{"formula": "2H-AlN", "case": "Li_Al-Sc_Al, charge -1, spin 1/2, about Cs symmetry, nucleus: N with 3 Al at 1.82 to 1.85 Å and 1 Li at 1.95 Å, 3.21 Å from the atom with the most spin, mean of 2 alike", "xc": "HSE", "remark": "the sign means little, as η is near 1", "¹⁴N NQCC [MHz]": 0.56, "quadrupolar asymmetry parameter η_Q": 0.94}